DFT results

| Crystal | Case | Method | Remark | Electron affinity (EA) [eV] |
|---|---|---|---|---|
| YInTe₂Cl₂ | isolated sheet, +1.2% in-plane biaxial strain | hybrid DFT (HSE06) | doubtful | 3.6 |
| gallium monosulfide | isolated sheet | DFT-PBE | doubtful | 3.9 |
| BiSbTe₃ | isolated sheet, -1.5% in-plane biaxial strain | PBE+D3 | - | 4.2 |
| bismuth tellurium iodide | isolated sheet, +2% in-plane biaxial strain | DFT (r2SCAN) | doubtful | 4.7 |
| indium(II) telluride | isolated sheet, at the lattice parameters of InSe | DFT (r2SCAN) | - | 3.4 |
| boron antimonide | isolated sheet, +2.4% in-plane biaxial strain | DFT-PBE | - | 4.2 |
| MoS2 | sheet | DFT-PBE | - | 4.2 |
| Bi₂SeTe₂ | isolated sheet | DFT-PBE | doubtful | 4.9 |
| GaSbBr₆ | isolated sheet, +1.5% in-plane biaxial strain | AM05 | - | 4.3 |
| boron monoarsenide | isolated sheet | DFT-PBEsol | - | 4.2 |
| WMoSe₄ | isolated sheet, +2.4% in-plane biaxial strain | DFT-PBE | - | 3.9 |
| W₂Te₃S | isolated sheet, +3% in-plane biaxial strain | DFT (r2SCAN) | doubtful | 4.2 |
| ZrSnN₂Cl₂ | isolated sheet, +1% in-plane biaxial strain | HSE06@PBE | - | 5.2 |
| In2Sb4Te9 | sheet | DFT (r2SCAN) | - | 4.8 |
| PbSnS₂ | isolated sheet, -0.75% in-plane biaxial strain | DFT-PBE | doubtful | 3.3 |
| PtSe2 | sheet | HSE06@PBE | - | 4.2 |
| diantimony trisulfide | isolated sheet, uniaxial strain of +4.8% parallel to the shortest primitive vector, no Poisson relaxation | DFT (LDA) | - | 5.6 |
| HfZrS₄ | isolated sheet, +3% in-plane biaxial strain | MS2 | - | 5.0 |
| MgPb2O3 | sheet | PBE+D3(BJ) | - | 1.8 |
| CaCdCl₄ | isolated sheet | DFT (r2SCAN) | - | 3.5 |
| GeSn3O4 | sheet | DFT-PBEsol | doubtful | 2.9 |
| WMoS₄ | isolated sheet, at the lattice parameters of WMoSe₄ | DFT-PBEsol | - | 4.8 |
| TiZr₂S₆ | isolated sheet, uniaxial strain of +1.2% in the sheet plane, transverse to the shortest primitive vector | HSE03 | - | 5.4 |
| AgInI₂ | isolated sheet, -1.6% uniaxial strain along the shortest lattice vector | HSE06@PBE | - | 3.2 |